Calculations on the band of the antisymmetric Hf-Cl stretch of Cl bonded to Hf (one mode per cell) at the reacting site before the step O-HfCl3* + iPrOH → O-HfCl2(OiPr)* + HCl (earlier: HfCl4 binds at O-H and loses Cl as HCl) on (101) surface of α-cristobalite SiO₂ with 4.9 Q³ silanols/nm² (1.6 nm² supercell) with rev-vdW-DF2 (remark: not checked against measurements; less sure, as it couples to atoms that were held) yield an infrared intensity (per cell, field normal to the surface) of 3.1 km/mol.